r²SCAN gives Ce-doped MgZnO2 (Pmc2₁), 12.5% Ce_Zn, 2.6×10²¹ cm⁻³ (ordered alloy, neutral dopants in a periodic supercell, undoped r2SCAN lattice parameters, without SOC) (remark: not checked against measurements; dopant states pin the Fermi level, so the carrier count is an estimate) a shift of the valence band edge on doping (aligned at the host's cores) of -0.130 eV, a spectral weight kept by the valence band edge of 85 %, a share of the valence band edge on Ce of 0.3 %, a spin splitting of the valence band edge (minority minus majority) of 0.003 eV, a shift of the conduction band edge on doping (aligned at the host's cores) of 0.088 eV and a spectral weight kept by the conduction band edge of 81 %.
LAK on r2SCAN geometries gives Se-substituted InSb (F-43m, 6.25% Se occupancy on the Sb site, 9.0×10²⁰ cm⁻³) (neutral dopant repeated periodically, cell clamped at the dopant-free r2SCAN+rVV10 lattice, SO coupling ignored) (remark: not checked against measurements) a shift of the valence band edge on doping (aligned at the host's cores) of -0.127 eV, a spectral weight kept by the valence band edge of 94 %, a share of the valence band edge on Se of 1.9 %, a shift of the conduction band edge on doping (aligned at the host's cores) of -0.290 eV, a spectral weight kept by the conduction band edge of 92 % and a share of the conduction band edge on Se of 2.8 %.
LAK on r2SCAN geometries predicts that Si (Fd-3m) with N on 0.463% of the Si sites (2.3×10²⁰ cm⁻³) (periodic array of neutral dopants, at the undoped r2SCAN lattice, site symmetry 3m, no spin-orbit coupling) (remark: not checked against measurements; another form is close in energy, and other methods may prefer it) has a shift of the valence band edge on doping (aligned at the host's cores) of -0.001 eV, a spectral weight kept by the valence band edge of 88 %, a share of the valence band edge on N of 0.7 %, a spin splitting of the valence band edge (minority minus majority) of -0.014 eV, a shift of the conduction band edge on doping (aligned at the host's cores) of 0.000 eV and a spectral weight kept by the conduction band edge of 84 %.
HSE06 on r2SCAN geometries gives InAlP2:Be (P-4m2, [Be] = 6.8×10²⁰ cm⁻³, 6.25% of Al sites) (ordered alloy, neutral dopants in a periodic supercell, undoped r2SCAN lattice parameters, without SOC) (remark: not checked against measurements) a shift of the valence band edge on doping (aligned at the host's cores) of 0.115 eV, a spectral weight kept by the valence band edge of 99 %, a share of the valence band edge on Be of 0.5 %, a shift of the conduction band edge on doping (aligned at the host's cores) of 0.068 eV, a spectral weight kept by the conduction band edge of 100 % and a share of the conduction band edge on Be of 0.6 %.
TASK on r2SCAN geometries gives I-substituted ZnTe (F-43m, 1.56% I occupancy on the Te site, 2.8×10²⁰ cm⁻³) (neutral dopant repeated periodically, cell clamped at the dopant-free r2SCAN+rVV10 lattice, SO coupling ignored) (remark: not checked against measurements) a shift of the valence band edge on doping (aligned at the host's cores) of -0.029 eV, a spectral weight kept by the valence band edge of 98 %, a share of the valence band edge on I of 0.3 %, a shift of the conduction band edge on doping (aligned at the host's cores) of -0.049 eV, a spectral weight kept by the conduction band edge of 97 % and a share of the conduction band edge on I of 1.1 %.
LAK on r2SCAN geometries predicts that Al_Ga-doped α-Ga2O3 (R-3c) at 6.25% Ga-site occupancy (2.6×10^21 cm^-3) (neutral dopants in a periodic supercell, undoped r2SCAN lattice parameters, without SOC) (remark: not checked against measurements) has a shift of the valence band edge on doping (aligned at the host's cores) of 0.018 eV, a spectral weight kept by the valence band edge of 97 %, a share of the valence band edge on Al of 0.1 %, a shift of the conduction band edge on doping (aligned at the host's cores) of 0.077 eV, a spectral weight kept by the conduction band edge of 99 % and a share of the conduction band edge on Al of 1.4 %.
TASK on r2SCAN geometries gives Mg-substituted SiGe (F-43m, 3.12% Mg occupancy on the Si site, 7.3×10²⁰ cm⁻³) (ordered alloy, neutral dopants in a periodic supercell, undoped r2SCAN lattice parameters, without SOC) (remark: not checked against measurements) a shift of the valence band edge on doping (aligned at the host's cores) of 0.283 eV, a spectral weight kept by the valence band edge of 77 %, a share of the valence band edge on Mg of 1.7 %, a shift of the conduction band edge on doping (aligned at the host's cores) of 0.076 eV, a spectral weight kept by the conduction band edge of 96 % and a share of the conduction band edge on Mg of 0.2 %.
LAK on r2SCAN geometries gives GaSb (F-43m) with O on 6.25% of the Sb sites (1.1×10²¹ cm⁻³) (periodic array of neutral dopants, at the undoped r2SCAN+rVV10 lattice, site symmetry 3m, no spin-orbit coupling) (remark: not checked against measurements; another form is close in energy, and other methods may prefer it; its carriers are neither clearly free nor bound) a shift of the valence band edge on doping (aligned at the host's cores) of -0.196 eV, a spectral weight kept by the valence band edge of 75 % and a share of the valence band edge on O of 1.7 %.